## Mg₆Al₇ (space group R3̄m, #166)
r2SCAN results
energy of formation: -0.01 eV/atom

## rutile NiF2 (space group P42/mnm)
r2SCAN+U results
largest atomic moment: 1.75 μB
magnetisation: 0.00 T
lead of parallel spins over the best other order: -20 meV per magnetic atom
observed: ordered moment 2 μB (tetragonal, for Ni, 23 K)

## LuMn2Ga2C (space group P4/mmm)
r2SCAN results
energy of formation: -0.36 eV/atom

## TiNb₂C₃ (space group C2/c, #15)
r2SCAN results
bulk modulus: 297 GPa